Calculated properties

* c-In2O3, indium-site iron (FeIn), S6-symmetric In site, charge +1, 4 unpaired electrons, free-carrier scattering excluded, 1×10²⁰ defects cm⁻³: PBEsol (partly with r2SCAN force constants) + T-matrix and Boltzmann transport (remark: the same calculation in r2SCAN missed its lab check on dopants that give free carriers; leaves out scattering by the defect's spin or reorientation; the change in the bonds probably reaches beyond the atoms calculated) lattice thermal conductivity at 300 K (with only the defect's mass change) 12.5 W/(m K)
* ZnInGaO4 (R3m, no. 160), zinc-site magnesium (MgZn), ordered host, 1×10²⁰ defects per cm³ in charge state 0: r2SCAN + T-matrix and Boltzmann transport (remark: this method missed its lab check; the real, disordered material conducts heat much less well) lattice thermal conductivity at 300 K (along c) 16.8 W/(m K)
* zinc-blende GaAs (F-43m), interstitial Cr, charge +1, 5 unpaired electrons, no free-carrier scattering, 1e20 defects/cm³: PBEsol (partly with r2SCAN force constants) + T-matrix and Boltzmann transport (remark: the same calculation in r2SCAN missed its lab check on dopants that give free carriers; the defect's scattering is probably a little low; leaves out scattering by the defect's spin or reorientation) lattice thermal conductivity at 300 K (with only the defect's force-constant change, as if it had no mass) 25.6 W/(m K)
* 4H-SiC (P63mc), Ru on Si's site, 4H polytype, hexagonal (h) Si site, charge +1, 1 unpaired electron, no free-carrier scattering, 1e20 defects/cm³, averaged over directions: PBEsol (partly with r2SCAN force constants) + T-matrix and Boltzmann transport (remark: the same calculation in r2SCAN missed its lab check on dopants that give free carriers; leaves out scattering by the defect's spin or reorientation; rough, as its electronic state depends on the k-points; the force constants are rough; sensitive to a small gap between the defect's levels) lattice thermal conductivity at 300 K (with only the defect's mass change) 175 W/(m K)
* periclase (MgO), magnesium-site chromium (CrMg), charge state 0, 4 unpaired spins: r2SCAN + T-matrix and Boltzmann transport (remark: this method missed its lab check; leaves out scattering by the defect's spin or reorientation; may not be converged in the phonon mesh) lattice thermal conductivity at 300 K (1e17 defects/cm³) 53.7 W/(m K), lattice thermal conductivity at 300 K (1e18 defects/cm³) 53.4 W/(m K), lattice thermal conductivity at 300 K (1e19 defects/cm³) 51.1 W/(m K), lattice thermal conductivity at 300 K (1e20 defects/cm³) 40.9 W/(m K), lattice thermal conductivity at 300 K (1e21 defects/cm³) 21.1 W/(m K)
* wurtzite GaN (P63mc), B on N's site, charge -1, 1 unpaired electron, no free-carrier scattering, 1e20 defects/cm³: HSE06 (partly with r2SCAN force constants) + T-matrix and Boltzmann transport (remark: the same calculation in r2SCAN missed its lab check on dopants that give free carriers; the defect's scattering is probably a little low; leaves out scattering by the defect's spin or reorientation; the change in the bonds probably reaches beyond the atoms calculated; from a small supercell, whose images affect the defect strongly) lattice thermal conductivity at 300 K (perpendicular to c) 92.9 W/(m K), lattice thermal conductivity at 300 K (along c) 94.0 W/(m K)
* diamond cubic Si (Fd-3m), K on Si's site, neutral, 1 unpaired electron, K relaxed off the site: HSE06 (partly with r2SCAN force constants) + T-matrix and Boltzmann transport (remark: the same calculation in r2SCAN missed its lab check; leaves out scattering by the defect's spin or reorientation; from a small supercell, whose images affect the defect strongly; rough, as an atom is too loosely held to be harmonic) lattice thermal conductivity at 300 K (1e17 defects/cm³) 173 W/(m K), lattice thermal conductivity at 300 K (1e18 defects/cm³) 163 W/(m K), lattice thermal conductivity at 300 K (1e19 defects/cm³) 122 W/(m K), lattice thermal conductivity at 300 K (1e20 defects/cm³) 55.0 W/(m K)
* wurtzite AlN, arsenic interstitial defect (As_i), charge-neutral paramagnetic centers with 1 unpaired electron, N_def = 1×10^20 cm^-3: PBEsol (partly with r2SCAN force constants) + T-matrix and Boltzmann transport (remark: the same calculation in r2SCAN missed its lab check; leaves out scattering by the defect's spin or reorientation) lattice thermal conductivity at 300 K (perpendicular to c) 87.7 W/(m K), lattice thermal conductivity at 300 K (along c) 90.0 W/(m K)
* alpha-Al2O3 (R-3c, no. 167), aluminum-site vanadium, q = +2, defect density 1×10²⁰ cm⁻³, without phonon-carrier scattering, orientational average: HSE06 (partly with r2SCAN force constants) + T-matrix and Boltzmann transport (remark: the same calculation in r2SCAN missed its lab check on dopants that give free carriers; the defect's scattering is probably a little low) lattice thermal conductivity at 300 K (free paths limited by boundaries to 20 nm) 10.8 W/(m K), lattice thermal conductivity at 300 K (free paths limited by boundaries to 100 nm) 17.3 W/(m K), lattice thermal conductivity at 300 K (free paths limited by boundaries to 1000 nm) 25.6 W/(m K)
* bromellite (BeO), nitrogen interstitial defect (N_i), q = -1, defect density 1×10²⁰ cm⁻³, without phonon-carrier scattering, orientational average: r2SCAN + T-matrix and Boltzmann transport (remark: this method missed its lab check on dopants that give free carriers; the defect's scattering is probably a little low) lattice thermal conductivity at 300 K (with only the defect's force-constant change, as if it had no mass) 159 W/(m K)
* baddeleyite (ZrO2), oxygen-site hydrogen (HO), threefold-coordinated O site, -1 charge state, free-carrier scattering neglected, directionally averaged: HSE06 (partly with r2SCAN force constants) + T-matrix and Boltzmann transport (remark: the same calculation in r2SCAN missed its lab check on dopants that give free carriers; the defect's scattering is probably a little low; the change in the bonds probably reaches beyond the atoms calculated; the host's anharmonic force constants fit less well than usual) lattice thermal conductivity at 300 K (1e17 defects/cm³) 10.6 W/(m K), lattice thermal conductivity at 300 K (1e18 defects/cm³) 10.6 W/(m K), lattice thermal conductivity at 300 K (1e19 defects/cm³) 10.4 W/(m K), lattice thermal conductivity at 300 K (1e20 defects/cm³) 9.12 W/(m K), lattice thermal conductivity at 300 K (1e21 defects/cm³) 5.46 W/(m K)
* β-Ga2O3 (C2/m, no. 12), gallium-site cadmium (CdGa), octahedrally coordinated Ga site, q = -1, defect density 1e20 cm⁻³, without phonon-carrier scattering, orientation-averaged: PBEsol (partly with r2SCAN force constants) + T-matrix and Boltzmann transport (remark: the same calculation in r2SCAN missed its lab check on dopants that give free carriers) lattice thermal conductivity at 300 K (with only the defect's mass change) 16.4 W/(m K)
* cubic BN, tungsten interstitial defect (W_i), charge q = 0, n_def = 1×10²⁰ cm⁻³: PBEsol (partly with r2SCAN force constants) + T-matrix and Boltzmann transport (remark: the same calculation in r2SCAN missed its lab check; from a small supercell, whose images affect the defect strongly) lattice thermal conductivity at 300 K (with only the defect's force-constant change, as if it had no mass) 227 W/(m K)
* β-Si3N4 (P63/m, no. 176), silicon-site vanadium, q = +1, defect density 1×10²⁰ cm⁻³, without phonon-carrier scattering, orientational average: PBEsol (partly with r2SCAN force constants) + T-matrix and Boltzmann transport (remark: the same calculation in r2SCAN missed its lab check on dopants that give free carriers; the defect's scattering is probably a little low; this method makes the pure crystal's conductivity far too high) lattice thermal conductivity at 300 K (free paths limited by boundaries to 20 nm) 18.4 W/(m K), lattice thermal conductivity at 300 K (free paths limited by boundaries to 100 nm) 37.8 W/(m K), lattice thermal conductivity at 300 K (free paths limited by boundaries to 1000 nm) 68.7 W/(m K)
* rutile GeO2 (P42/mnm), interstitial H, charge +1, no free-carrier scattering, averaged over directions: PBEsol (partly with r2SCAN force constants) + T-matrix and Boltzmann transport (remark: the same calculation in r2SCAN missed its lab check on dopants that give free carriers; the defect's scattering is probably a little low) lattice thermal conductivity at 300 K (1e17 defects/cm³) 44.9 W/(m K), lattice thermal conductivity at 300 K (1e18 defects/cm³) 44.9 W/(m K), lattice thermal conductivity at 300 K (1e19 defects/cm³) 44.5 W/(m K), lattice thermal conductivity at 300 K (1e20 defects/cm³) 41.2 W/(m K), lattice thermal conductivity at 300 K (1e21 defects/cm³) 27.4 W/(m K)
* cubic BAs, silicon interstitial defect (Si_i), neutral charge state: r2SCAN + T-matrix and Boltzmann transport (remark: this method missed its lab check; rough, as it's largely extrapolated to long waves; its structure depends on the supercell's size) lattice thermal conductivity at 300 K (1e21 defects/cm³) 22.3 W/(m K)
* cubic AlP, aluminum-site ruthenium (RuAl), q = +1, n_def = 1 × 10²⁰ cm⁻³, no scattering by free carriers: r2SCAN + T-matrix and Boltzmann transport (remark: this method missed its lab check on dopants that give free carriers) lattice thermal conductivity at 300 K (with only the defect's mass change) 50.7 W/(m K)
* hexagonal InN, indium-site boron (BIn), +1 charge state with 1 unpaired electron, B relaxed away from the lattice site, without free-carrier scattering, 1e20 defects per cm³, orientationally averaged: HSE06 (partly with r2SCAN force constants) + T-matrix and Boltzmann transport (remark: the same calculation in r2SCAN missed its lab check on dopants that give free carriers; leaves out scattering by the defect's spin or reorientation; from a small supercell, whose images affect the defect strongly) lattice thermal conductivity at 300 K (with only the defect's mass change) 75.2 W/(m K)
* sphalerite ZnTe, zinc-site gallium (GaZn), q = +1, n_def = 1 × 10²⁰ cm⁻³, no scattering by free carriers: r2SCAN + T-matrix and Boltzmann transport (remark: this method missed its lab check on dopants that give free carriers) lattice thermal conductivity at 300 K (with only the defect's mass change) 18.1 W/(m K)
* cassiterite (SnO2), oxygen-site arsenic (AsO), defect charge +3, off-center As resembling an interstitial next to a vacancy, scattering by free carriers excluded, 1e20 defects per cm³, mean over crystal directions: r2SCAN + T-matrix and Boltzmann transport (remark: this method missed its lab check on dopants that give free carriers; the defect's scattering is probably a little low) lattice thermal conductivity at 300 K (free paths limited by boundaries to 20 nm) 7.79 W/(m K), lattice thermal conductivity at 300 K (free paths limited by boundaries to 100 nm) 11.4 W/(m K), lattice thermal conductivity at 300 K (free paths limited by boundaries to 1000 nm) 15.7 W/(m K)
* zincblende InP, indium-site arsenic (AsIn), 1 × 10²⁰ cm⁻³ defects in the +1 charge state, 1 unpaired electron each, excluding scattering by free carriers: HSE06 (partly with r2SCAN force constants) + T-matrix and Boltzmann transport (remark: the same calculation in r2SCAN missed its lab check on dopants that give free carriers; the defect's scattering is probably a little low; leaves out scattering by the defect's spin or reorientation; from a small supercell, whose images affect the defect strongly) lattice thermal conductivity at 300 K (with only the defect's force-constant change) 22.3 W/(m K)
* sphalerite ZnSe, zinc-site carbon (CZn), charge q = 0, n_def = 1×10²⁰ cm⁻³: HSE06 (partly with r2SCAN force constants) + T-matrix and Boltzmann transport (remark: the same calculation in r2SCAN missed its lab check; from a small supercell, whose images affect the defect strongly) lattice thermal conductivity at 300 K (with only the defect's mass change) 15.7 W/(m K), lattice thermal conductivity at 300 K (with only the defect's force-constant change) 9.02 W/(m K)
* wurtzite ZnO (P63mc), interstitial N, charge +1, 2 unpaired electrons, no free-carrier scattering, averaged over directions: PBEsol (partly with r2SCAN force constants) + T-matrix and Boltzmann transport (remark: the same calculation in r2SCAN missed its lab check on dopants that give free carriers; the defect's scattering is probably a little low; leaves out scattering by the defect's spin or reorientation; from a small supercell, whose images affect the defect strongly) lattice thermal conductivity at 300 K (1e17 defects/cm³) 46.4 W/(m K), lattice thermal conductivity at 300 K (1e18 defects/cm³) 46.2 W/(m K), lattice thermal conductivity at 300 K (1e19 defects/cm³) 44.6 W/(m K), lattice thermal conductivity at 300 K (1e20 defects/cm³) 35.4 W/(m K), lattice thermal conductivity at 300 K (1e21 defects/cm³) 18.0 W/(m K)
* cubic AlAs, arsenic-site germanium (GeAs), q = +1, S = 2/2, without phonon–carrier scattering, n_def = 1×10²⁰ cm⁻³: HSE06 (partly with r2SCAN force constants) + T-matrix and Boltzmann transport (remark: the same calculation in r2SCAN missed its lab check on dopants that give free carriers; the defect's scattering is probably a little low; leaves out scattering by the defect's spin or reorientation; rough, as its electronic state depends on the k-points) lattice thermal conductivity at 300 K (with only the defect's force-constant change) 31.4 W/(m K)